First-principles data

[r2SCAN] ZrNbO₄F (space group P222₁, orthorhombic) (remark: without LO-TO splitting): highest zone-center phonon frequency = 894 cm-1